DFT results

compound & symmetry & case & theory & remark & result & experiment \\
\hline
Pt4GeSi3 & Pm & - & LAK & - & density of states within about 0.2 eV of the Fermi level 0.225 states/eV per atom & - \\
PtCoOSe & R3m & [1-100] axis strained uniaxially by +0.75% & PW91 & doubtful & density of states within about 0.2 eV of the Fermi level 0.490 states/eV per atom & - \\
BeMnSbCl & Cm & - & DFT-LDA & - & density of states within about 0.2 eV of the Fermi level 0.160 states/eV per atom; largest spin moment on one atom 4.190 μB & - \\
Ti3Co3Ge2Si & P-6 & - & GGA-PBEsol & - & density of states within about 0.2 eV of the Fermi level 0.766 states/eV per atom & - \\
ordered FeSe0.5Te0.5 & P-6m2 & - & GGA-PBEsol & - & density of states within about 0.2 eV of the Fermi level 0.976 states/eV per atom; mean Fermi velocity 2.717 10⁵ m/s; spin polarisation near the Fermi level -24.07 %; largest spin moment on one atom 1.682 μB & - \\
Fe4PtNi3 & Cmmm & [010] axis strained uniaxially by +2% & GGA-PBE & - & density of states within about 0.2 eV of the Fermi level 0.630 states/eV per atom; spin polarisation near the Fermi level -46.04 %; largest spin moment on one atom 2.727 μB; energy relative to the unstrained cell 3.061 meV/atom; uniaxial stress, positive in tension 4.040 GPa & - \\
MoPtS4 & - & nanosheet & DFT-LDA & - & density of states within about 0.2 eV of the Fermi level 0.789 states/eV per atom & - \\
YLi2B2C & I4/mmm & - & GGA-PBE & - & density of states within about 0.2 eV of the Fermi level 0.325 states/eV per atom & - \\
TiPt3Al6 & Amm2 & P = 5 GPa & r²SCAN & - & density of states within about 0.2 eV of the Fermi level 0.328 states/eV per atom; spin polarisation near the Fermi level -4.83 %; largest spin moment on one atom 1.135 μB & - \\
ordered W0.5Mo0.5STe & - & nanosheet, in-plane εxx = εyy = +4% & GGA-PBE & doubtful & density of states within about 0.2 eV of the Fermi level 0.216 states/eV per atom & - \\
Nb3Co & Pm-3n & - & optB88-vdW & - & density of states within about 0.2 eV of the Fermi level 0.909 states/eV per atom & - \\
CoZnO2 & R-3m & starting from the R-3m structure & PW91 & not the ground state & density of states within about 0.2 eV of the Fermi level 0.722 states/eV per atom; mean Fermi velocity 1.221 10⁵ m/s; spin polarisation near the Fermi level -99.85 %; largest spin moment on one atom 2.548 μB & - \\
Ba2PbSnO6 & P4/mmm & - & r²SCAN & doubtful & density of states within about 0.2 eV of the Fermi level 0.025 states/eV per atom & - \\
NiInCu & I4mm & P = 3 GPa & r²SCAN & - & density of states within about 0.2 eV of the Fermi level 0.455 states/eV per atom; mean Fermi velocity 7.282 10⁵ m/s & - \\
A15 V3Ga & - & - & GGA-PBEsol & - & density of states within about 0.2 eV of the Fermi level 1.846 states/eV per atom; spin polarisation near the Fermi level -0.55 %; largest spin moment on one atom 0.050 μB & - \\
Au3Ge & Fm-3m & P = 5 GPa & DFT-LDA & doubtful: the result may owe much to the strain of another method's geometry & density of states within about 0.2 eV of the Fermi level 0.187 states/eV per atom; mean Fermi velocity 11.66 10⁵ m/s & - \\
CoAg2Cu & P2/m & +1.6% biaxial strain in the (010) plane & r²SCAN & doubtful: the cells may be in different spin or electronic states, so their differences needn't come from the stated change & density of states within about 0.2 eV of the Fermi level 0.461 states/eV per atom; mean Fermi velocity 5.357 10⁵ m/s; spin polarisation near the Fermi level -40.89 %; largest spin moment on one atom 2.046 μB & - \\
TaAs2 & I4/mmm & - & GGA-PBEsol & - & density of states within about 0.2 eV of the Fermi level 0.439 states/eV per atom; mean Fermi velocity 9.030 10⁵ m/s; shear modulus (Hill average) 92.00 GPa; Young's modulus (Hill average) 231.6 GPa; elastic constant C11 268.1 GPa; elastic constant C12 123.7 GPa & - \\
rock-salt ErP & - & - & GGA-PBEsol & not the ground state & density of states within about 0.2 eV of the Fermi level 3.733 states/eV per atom; mean Fermi velocity 0.658 10⁵ m/s; spin polarisation near the Fermi level -91.56 %; largest spin moment on one atom 2.673 μB & ordered moment 5.7 μB (for Er) \\
Mn2FeCo & Pmm2 & - & DFT-LDA & doubtful & density of states within about 0.2 eV of the Fermi level 1.156 states/eV per atom; mean Fermi velocity 2.740 10⁵ m/s & - \\
LaCu2 & P6/mmm & P = 6 GPa & LAK & - & density of states within about 0.2 eV of the Fermi level 0.569 states/eV per atom; mean Fermi velocity 5.580 10⁵ m/s & - \\
NaBaNbBiO6 & F-43m & P = 16 GPa & GGA-PBE & - & density of states within about 0.2 eV of the Fermi level 0.164 states/eV per atom & - \\
BaInBi & P63/mmc & - & PBEsol+D3(BJ) & doubtful & density of states within about 0.2 eV of the Fermi level 0.714 states/eV per atom & - \\
Fe2CoNi2 & I4mm & [001] axis strained uniaxially by -1.2% & GGA-PBEsol & - & density of states within about 0.2 eV of the Fermi level 1.005 states/eV per atom; spin polarisation near the Fermi level -49.12 %; largest spin moment on one atom 2.362 μB; energy relative to the unstrained cell 1.125 meV/atom; uniaxial stress, positive in tension -2.421 GPa & - \\